Computed values

* a-SiO2/a-HfO2 heterostructure with a ternary oxide interlayer of 75 cation% Ce and 25 cation% Nb: r2SCAN (remark: a learned potential made the glass) threshold voltage shift -0.548 V, Δt (thickness added to the stack) 3.09 angstrom, energy per cation relative to the crystalline oxide 0.404 eV
* Zr2Ni(110) grown on NbSe2(0001): r2SCAN+rVV10 work of separation 3.15 J m-2, shortest distance across the interface 2.65 angstrom, work function difference (film minus the substrate) -2.26 eV
* SrCO3(100) with a MoSe2(0001) overlayer, lattice match 2: r2SCAN+rVV10 with HSE06 band edges band offset VBM(film) − VBM(substrate) 1.92 eV, band offset CBM(film) − CBM(substrate) -3.08 eV
* Na(110) bonded to BeAl2O4(100): r2SCAN+rVV10 interfacial spacing d 1.43 angstrom
* 1L-SnSe/1L-HfNCl: r2SCAN+rVV10 interfacial binding energy (E_b) 14.5 meV/Å^2, vdW gap width 3.45 angstrom, interfacial dipole step ΔV 0.125 eV
* Ba3P4(100) with a PtAs2(100) overlayer, lattice match 2: r2SCAN+rVV10 with HSE06 band edges band offset CBM(film) − CBM(substrate) -0.332 eV
* Cu(111)/MnO(100) interface: r2SCAN+rVV10 with HSE06 band edges (remark: this method failed a lab check: a barrier's change between two metals on one substrate) Schottky barrier to the conduction band 1.32 eV, Schottky barrier to the valence band 1.69 eV
* RuO2(110) grown on SrTiO3(100), lattice match 2: r2SCAN+rVV10 (remark: this method failed a lab check: work of separation) work of separation 1.60 J m-2
* Pd3Sn(111) grown on hexagonal MoTe2(0001): r2SCAN+rVV10 (remark: this method failed a lab check: work of separation) work of separation 0.896 J m-2
* GaN with an a-B0.9Ti0.1O1.55 overlayer: r2SCAN with hybrid band edges (remark: a learned potential made the glass) hole injection barrier 2.57 eV
* Ba4Ta2O9(0001) with a MgCl2(0001) overlayer: r2SCAN+rVV10 with HSE06 band edges band offset VBM(film) − VBM(substrate) -4.47 eV, band offset CBM(film) − CBM(substrate) -3.07 eV
* Mg(0001) grown on PdP2O6(210): r2SCAN+rVV10 (remark: this method failed a lab check: work of separation) work of separation 2.40 J m-2
* Pnma PbBi2S4(001) on Fd-3m Ge(100): r2SCAN+rVV10 with HSE06 band edges band offset VBM(film) − VBM(substrate) -1.58 eV, band offset CBM(film) − CBM(substrate) -0.965 eV
* CoAl(100)/Ge(100) interface, lattice match 3: r2SCAN+rVV10 with HSE06 band edges (remark: this method failed a lab check: a barrier's change between two metals on one substrate) Schottky barrier to the conduction band 0.443 eV, Schottky barrier to the valence band 0.228 eV
* P63/mmc Ho(10-10) on C2/c Y2SiO5(20-1): r2SCAN+rVV10 shortest distance across the interface 2.15 angstrom, interface dipole barrier 1.30 eV
* Ta(110) bonded to CaTiO3(100): r2SCAN+rVV10 (remark: this method failed a lab check: a work of adhesion's change between two substrates) work of separation 2.22 J m-2, W_adh (upper limit 2 × metal surface energy) 2.22 J m-2, equilibrium wetting angle θ_eq 103 degrees
* TiCoSb(110) grown on CuGaSe2(101): r2SCAN+rVV10 work of separation 1.35 J m-2, shortest distance across the interface 2.28 angstrom, interface dipole barrier -0.520 eV
* SrO(100) grown on cubic C(100): r2SCAN+rVV10 shortest distance across the interface 2.98 angstrom, interface dipole barrier -1.10 eV
* P42/mnm RuO2(100) on I4/m Nb5Te4(110): r2SCAN+rVV10 work of separation 1.69 J m-2, shortest distance across the interface 1.83 angstrom, work function difference (film minus the substrate) 1.87 eV
* 1L-MoTeSe/1L-InSe: r2SCAN+rVV10 interfacial binding energy (E_b) 14.4 meV/Å^2, vdW gap width 3.49 angstrom, interfacial dipole step ΔV -0.00232 eV
* Si(111)/Ca interface: r2SCAN γ_int -1.73 J m-2
* MgB2(0001)/Na2O(110) interface, lattice match 4: r2SCAN+rVV10 with HSE06 band edges (remark: this method failed a lab check: a barrier's change between two metals on one substrate) Schottky barrier to the conduction band -0.0386 eV, Schottky barrier to the valence band 3.63 eV
* CoGa(110) grown on RuO2(110): r2SCAN+rVV10 work of separation 1.86 J m-2, shortest distance across the interface 1.88 angstrom, work function difference (film minus the substrate) -0.511 eV
* Al(111) bonded to MgF2(100): r2SCAN+rVV10 with HSE06 band edges Schottky barrier to the conduction band 2.06 eV
* ZnAl2O4(110) with a NaCl(100) overlayer, lattice match 3: r2SCAN+rVV10 with HSE06 band edges band offset VBM(film) − VBM(substrate) -0.613 eV, band offset CBM(film) − CBM(substrate) 0.0334 eV
* Ga2AsP(112) [zincblende (110)] grown on CuGaSe2(110), lattice match 2: r2SCAN+rVV10 work of separation 1.45 J m-2, shortest distance across the interface 2.21 angstrom, interface dipole barrier -0.0703 eV
* 1L-InOBr/1L-HfSSe: r2SCAN+rVV10 with HSE06 band edges (remark: this method failed a lab check: barrier for holes) band offset VBM(bottom layer) − VBM(top layer) 1.74 eV
* Ir(111) bonded to YVO4(110): r2SCAN+rVV10 (remark: this method failed a lab check: a work of adhesion's change between two substrates) work of separation 1.02 J m-2, W_adh (upper limit 2 × metal surface energy) 1.02 J m-2, equilibrium wetting angle θ_eq 130 degrees
* ZnGa2O4(110) grown on SrN6(011): r2SCAN+rVV10 work of separation 1.09 J m-2, shortest distance across the interface 2.06 angstrom, interface dipole barrier 1.07 eV
* Zn(0001) bonded to MoN-terminated MoN(11−20): r2SCAN+rVV10 work of separation 2.02 J m-2, W_adh (upper limit 2 × metal surface energy) 1.15 J m-2, equilibrium wetting angle θ_eq 0 degrees, interfacial spacing d 2.17 angstrom
* Al1 Ba1 Ge1 (space group P-6m2, #187), (0001) surface: r2SCAN E_surf 0.81 J m-2
* PdSe(100) grown on AlP(111)A: r2SCAN+rVV10 work of separation 1.64 J m-2, shortest distance across the interface 2.24 angstrom, interface dipole barrier 0.139 eV